DFT results

Compound, Space group, System, Theory, Remark, Binding energy of one added H atom [eV], Volume that one added H atom takes up [Å³], Change of the cell's net moment with one H atom added [μB]
Pt3Al, P4/mbm, interstitial H, DFT-r2SCAN, -, -0.46, 3.4, 0.00
orthorhombic ordered Ba0.25Sr0.75Al2, "Pmm2, #25", H interstitial, DFT-r2SCAN, -, 0.22, 3.7, 0.00
tetragonal YIr2Si2, "I4/mmm, #139", H interstitial, DFT-r2SCAN, -, -0.64, 1.9, 0.00
NdPt2Si2, P4/nmm, interstitial H, DFT-r2SCAN, 4f moments left out, -0.45, 2.1, 0.00
orthorhombic ScRe2BC, "Cmcm, #63", H interstitial, DFT-r2SCAN, -, -0.86, 2.1, 0.00
orthorhombic DyOs2SiC, "Cmcm, #63", H interstitial, DFT-r2SCAN, 4f moments left out, -0.53, 2.2, 0.00
rhombohedral PrZrN2, "R-3m, #166", H interstitial, DFT-r2SCAN, 4f moments left out, -0.62, 3.5, 0.00
cubic Na4MgMo3O12, "Ia-3, #206", H interstitial, DFT-r2SCAN, -, -1.05, 9.9, 1